{"formula": "unfunctionalized (0001) face of hexagonal La2O3", "case": "surface O atom (bonded to 4 La; 1.0 Å below the adsorbate-free surface's top heavy atom) beside reacted Si2H6 (split into SiH3 (on O) and SiH3 (on La)), areal coverage of 0.83 per square nanometer", "xc": "r2SCAN on r2SCAN+rVV10 geometries", "remark": "other products may be lower", "Bader charge on O in the ground state [e]": -1.35}
{"formula": "monoclinic zirconia", "case": "nearest-neighbor C_O–Y_Zr pair, charge +2, at a 3-fold site of O, C1 symmetry, local vibrational mode: the highest of 2, mainly a stretch of O-C", "xc": "r²SCAN", "proportion of the vibrational mode's kinetic energy localised on the carbon of the defect": 0.61, "squared amplitude of the normalised mass-weighted eigenvector on one O atom at a distance of 1.37 Å from the defect C": 0.34, "squared amplitude of the normalised mass-weighted eigenvector on one O atom at a distance of 1.41 Å from the defect C": 0.03}
{"formula": "As2Se3", "sg": "C2/m", "case": "Bi on As's site, on the 4i site with 3 Se neighbours at a mean 2.47 Å, with the pure elements as reservoirs", "xc": "r2SCAN+rVV10 with HSE06 band edges", "remark": "not checked against measurements", "formation energy with the Fermi level at midgap [eV]": -0.67, "q minimizing the formation energy E_f(q) at E_F = E_g/2 above the VBM [e]": 0.00}
{"formula": "α-cristobalite SiO2(101) with a single-silanol density of 4.9 nm⁻²", "case": "band of the bend of OH bonded to Si (the higher in wavenumber of 2 such; one mode per cell) at the reacting site after the step O-H* + HfCp2Cl2 → O-Hf(C5H5)2Cl* + HCl, cell covering 1.6 square nanometres", "xc": "GGA-PBEsol", "remark": "such values missed their lab check in r2SCAN+rVV10; the product may have lower forms", "ω_harm [1/cm]": 1008}